Computed values

HSE06 (partly with r2SCAN force constants) + T-matrix and Boltzmann transport predicts that Sb on Si's site in 3C-SiC [F-43m] (charge +1, no free-carrier scattering, 1e20 defects/cm³, 300 K, relaxation-time approximation) (remark: the same calculation in r2SCAN missed its lab check on dopants that give free carriers; the defect's scattering is probably a little low; may not be converged in the phonon mesh; from a small supercell, whose images affect the defect strongly) has a phonon frequency at 50% thermal conductivity accumulation of 2.7 THz and a MFP below which phonons contribute 50% of the lattice thermal conductivity of 630 nm.